First-principles data

AlP (P4₂/mnm, no. 136) by r²SCAN -> electron density of states mass 1.0 m_e, effective density of conduction states at 300 K 2.5e+19 per cm³, distance to the next conduction band 0.00 eV, hole mass 0.57 m_e, hole density of states mass 1.6 m_e, effective density of valence states at 300 K 5.2e+19 per cm³
CoF₄Sr (P2₁, no. 4) by r2SCAN+U -> electron density of states mass 49 m_e, effective density of conduction states at 300 K 8.5e+21 per cm³, distance to the next conduction band of its spin 0.00 eV, hole density of states mass 35 m_e, effective density of valence states at 300 K 5.2e+21 per cm³, distance to the next valence band of its spin 0.00 eV